DFT results

When tetragonal Zr4CoPt(100) surface in I422, #97 (slab thickness = 9.7 Å) is calculated with DFT (PBEsol), the surface energy is 2.0 J/m2.
When rhombohedral CdInPSe(11-20) surface in R3m, #160 (slab thickness = 8.4 Å) is calculated with DFT (r2SCAN), the surface energy is 0.5 J/m2.